Ag$_2$Ga$_2$Se$_3$Te (Fmm2, no. 42) / PET-MAD-S 1.6 (machine-learned potential) / Voigt–Reuss–Hill shear modulus: 16.76 GPa / VRH Young's modulus: 45.24 GPa / highest Gamma-point phonon wavenumber of the calculated cell: 248.7 1/cm / excess enthalpy over a mechanical mixture of P$\bar{4}$m2 AgGaTe$_2$ and P$\bar{4}$m2 AgGaSe$_2$: 6.322 meV atom⁻¹ / Hill-averaged Poisson ratio: 0.350 / longitudinal sound velocity v$_l$ (polycrystalline): 3.563 km s⁻¹
AlGa$_2$P$_3$Si$_3$ (Cm, no. 8) / PET-OMat-S (machine-learned potential) / Voigt–Reuss–Hill shear modulus: 52.31 GPa / VRH Young's modulus: 129.0 GPa / highest Gamma-point phonon wavenumber of the calculated cell: 486.6 1/cm / excess enthalpy over a mechanical mixture of R3m AlSiP and R3m GaSiP: 0.403 meV atom⁻¹ / Hill-averaged Poisson ratio: 0.233 / H$_V$ (empirical estimate): 7.898 GPa
BaGeIr (P2$_1$3, no. 198) / PET-MAD-S 1.6 (machine-learned potential) / Voigt–Reuss–Hill shear modulus: 23.51 GPa / VRH Young's modulus: 64.17 GPa / elastic stiffness coefficient c$_{11}$: 105.1 GPa / elastic stiffness coefficient c$_{12}$: 66.10 GPa / elastic stiffness coefficient c$_{44}$: 26.62 GPa / Hill-averaged Poisson ratio: 0.365
Ag$_3$AuSb$_4$Sn$_4$ (P$\bar{4}$3m, no. 215) / DFT (PBEsol) / Voigt–Reuss–Hill shear modulus: 4.87 GPa / VRH Young's modulus: 14.28 GPa / highest Gamma-point phonon wavenumber of the calculated cell: 126.0 1/cm / excess enthalpy over a mechanical mixture of F$\bar{4}$3m AgSnSb and F$\bar{4}$3m AuSnSb: 1.35 meV atom⁻¹ / Hill-averaged Poisson ratio: 0.465 / longitudinal sound velocity v$_l$ (polycrystalline): 3.048 km s⁻¹
In$_2$OTi$_6$ (Fm$\bar{3}$m, no. 225) / DFT (PBEsol) / Voigt–Reuss–Hill shear modulus: 48.38 GPa / VRH Young's modulus: 130.0 GPa / elastic stiffness coefficient c$_{11}$: 161.8 GPa / elastic stiffness coefficient c$_{12}$: 126.8 GPa / elastic stiffness coefficient c$_{44}$: 92.79 GPa / Hill-averaged Poisson ratio: 0.344
CdHgSe$_4$Zn$_2$ (Pm, no. 6) / DFT (PBEsol) / Voigt–Reuss–Hill shear modulus: 19.39 GPa / VRH Young's modulus: 52.19 GPa / highest Gamma-point phonon wavenumber of the calculated cell: 210.3 1/cm / Hill-averaged Poisson ratio: 0.346 / longitudinal sound velocity v$_l$ (polycrystalline): 3.638 km s⁻¹ / v$_t$ (polycrystal): 1.767 km s⁻¹
AlAsZr$_4$ (P4/mcc, no. 124) / PET-OMAD-S (machine-learned potential) / Voigt–Reuss–Hill shear modulus: 62.97 GPa / VRH Young's modulus: 156.5 GPa / elastic stiffness coefficient c$_{11}$: 175.4 GPa / elastic stiffness coefficient c$_{12}$: 53.07 GPa / elastic stiffness coefficient c$_{13}$: 74.75 GPa / elastic stiffness coefficient c$_{33}$: 155.0 GPa
NbPb$_2$ (Fddd, no. 70) / PET-MAD-S 1.6 (machine-learned potential) / Voigt–Reuss–Hill shear modulus: 41.76 GPa / VRH Young's modulus: 107.0 GPa / Hill-averaged Poisson ratio: 0.281 / longitudinal sound velocity v$_l$ (polycrystalline): 3.442 km s⁻¹ / v$_t$ (polycrystal): 1.899 km s⁻¹ / θ$_D$ from elastic constants: 217.7 K